First-principles data

According to DFT-r2SCAN, SrCaMoO5 [#4] has a calculated density of 4.51 g cm⁻³, a signed distance to the hull of all other phases (positive above) of 95 meV per atom and a cohesive energy of the solid of 5.75 eV/atom.
According to r2SCAN+rVV10, Ba2Ca3O5 [#12] has a calculated energy gap of 2.8 eV.
At the r2SCAN+rVV10 level, InHfSbS5 [#62] shows a calculated density of 5.02 g cm⁻³, a signed distance to the hull of all other phases (positive above) of 66 meV per atom and a cohesive energy of the solid of 4.40 eV/atom.
According to r2SCAN+U, Fe2O(SO4)2·8H2O [#2] has a shear elastic modulus of 8 GPa and a Young's modulus of 20 GPa.
According to DFT-r2SCAN, Cr2W2O9 [#59] has a formation energy per atom of -2.2 eV/atom.
According to DFT-r2SCAN, barium orthoborate [#167] has a formation energy per atom of -3.0 eV/atom.
According to r2SCAN+rVV10, LaYMgO4 [#11] has a mean atomic volume of 14 Å^3/atom.
According to DFT-r2SCAN, the (01-15) face of BaBiPdNbO6 [#146] (remark: may be polar) has a specific surface energy of 0.7 J/m2.